With PBE+D3(BJ), we obtain for Nowotny–Juza lithium zinc nitride (110) (6.9 Å thick film) an ionization energy of 2.89 eV.

With DFT-PBE, we obtain for LuInO3 (100) (#12) (5.8 Å thick film) an ionization energy of 6.08 eV.

Calculations on a nanosheet of SiSSe (#156) (1L) with r2SCAN+rVV10 (remark: doubtful) yield an ionization energy of 6.25 eV.

Calculations on HgZn2Te3 (11-20) (#156) (6.6 Å thick film) with DFT-PBEsol yield an ionization energy of 5.13 eV.

Calculations on a (100) film of PaSb2 (about 9 Å thick, with As for the outermost Sb) with HSEsol yield an ionization energy of 4.47 eV.

Calculations on chalcopyrite copper gallium sulfide (110) (9.4 Å thick film) with DFT-PBEsol yield an ionization energy of 5.42 eV.

With DFT-PBEsol, we obtain for Na4SSe (101) (#123) (11.5 Å thick film) an ionization energy of 4.02 eV.

Calculations on a nanosheet of Hg6Si2O7 (#12) (2-layer-thick film) with HSEsol yield an ionization energy of 6.55 eV.

Calculations on a sheet of 1T-SnSe2 (P-3m1) (2 layers) with HSE06@PBE yield an ionization energy of 6.36 eV.

Calculations on Li2Zn2PAs (11-20) (#160) (6.2 Å thick film) with DFT (LDA) yield an ionization energy of 4.40 eV.

Calculations on the (11-20) surface of Zn4S3Te (P3m1) (5.9 Å film) with DFT-PBEsol yield an ionization energy of 5.70 eV.

With optB86b-vdW, we obtain for PbCdTe2 (11-20) (#166) (6.6 Å thick film) an ionization energy of 4.71 eV.

With DFT (r2SCAN), we obtain for a thin (001)-oriented layer of tantalum(V) nitride (around 10 angstroms thick, outermost tantalum swapped out for antimony) an ionization energy of 5.20 eV.

With DFT (LDA), we obtain for Ga2AsCl (100) (#31) (8.0 Å thick film) an ionization energy of 5.38 eV.

With DFT-PBE, we obtain for GaAlAsSb (11-20) (#160) (8.4 Å thick film) an ionization energy of 4.90 eV.

Calculations on the (11-20) surface of GaAlNAs (P3m1) (3.6 Å film) with DFT-PBEsol yield an ionization energy of 5.44 eV.

Calculations on a sheet of InGaSe2 (Cm) (1 layer) with HSE06@PBE yield an ionization energy of 6.24 eV.

Calculations on a (001) slab of ferruccite (sodium tetrafluoroborate) (#63) (13.8 Å thick film) with DFT-PBEsol yield an ionization energy of 9.23 eV.

Calculations on a nanosheet of MgSnI4Br2 with DFT-PBE yield an ionization energy of 6.58 eV.

With DFT-PBEsol, we obtain for a nanosheet of molybdenum diselenide an ionization energy of 5.35 eV.

With RPBE, we obtain for zincblende cadmium selenide (110) (#216) (12.9 Å thick film) an ionization energy of 5.57 eV. In experiments on CdSe (wurtzite, P63mc), the ionisation energy is 6.62 eV ((110) face, photothreshold).

With PBE0@PBE, we obtain for the (111) surface of vacancy-ordered double perovskite Cs2PbCl6 (Fm-3m) (12.5 Å film) an ionization energy of 8.40 eV.

With PBE0, we obtain for a sheet of In2SeS (P-3m1) (1 layer) (remark: doubtful) an ionization energy of 7.02 eV.

Calculations on CuPt-ordered GaAlAs2 (11-20) (6.1 Å thick film) with HSE06@PBE yield an ionization energy of 5.56 eV.